the Ti$_4$Ru(10$\bar{1}$0) surface (R$\bar{3}$m, rhombohedral) (8.9 Å thin film) was studied in HSE06 (remark: doubtful: it includes the strain energy of another functional's geometry), where its specific surface energy equals 2.51 J/m^2.

the CoAuIn(11$\bar{2}$0) surface (P3m1, trigonal) (6.7 Å thin film) was studied in MACE-MPA-0 (machine-learned potential), where its specific surface energy equals 0.72 J/m^2.

the Ba$_2$MgF$_6$(100) surface (I4/mmm, tetragonal) (4.0 Å thin film) was studied in r2SCAN+SOC (remark: doubtful: it includes the strain energy of another functional's geometry), where its specific surface energy equals 0.46 J/m^2.

the NbRuCu(110) surface (I4mm, tetragonal) (9.1 Å thin film) was studied in BEEF-vdW (remark: doubtful: it includes the strain energy of another functional's geometry), where its specific surface energy equals 2.01 J/m^2.

Within r²SCAN, the HfIrCoIn(110) surface (F$\bar{4}$3m, cubic) (9.0 Å thin film) (remark: doubtful: it includes the strain energy of another functional's geometry) is found to have a specific surface energy of 1.92 J/m^2.

the V$_8$Au(101) surface (I4/mmm, tetragonal) (8.7 Å thin film) was studied in PBEsol, where its specific surface energy equals 2.78 J/m^2.

the CsBr(10$\bar{1}$0) surface (P6$_3$/mmc, hexagonal) (12.9 Å thin film) was studied in MS2 (remark: doubtful: it includes the strain energy of another functional's geometry), where its specific surface energy equals 0.14 J/m^2.

the MgPtAs(110) surface (F$\bar{4}$3m, cubic) (8.6 Å thin film) was studied in r2SCAN+SOC (remark: doubtful: it includes the strain energy of another functional's geometry), where its specific surface energy equals 0.93 J/m^2.